First-principles data

DFT-LDA gives tetragonal MnPdGa2 (P4/mmm) (remark: not the ground state) an average DOS within approximately ±0.2 eV of the Fermi level of 0.461 states/eV per atom, an average Fermi velocity of 4.163 10⁵ m/s, a spin polarization P close to the Fermi level of -35.93 % and a largest atomic spin magnetic moment of 2.192 μB.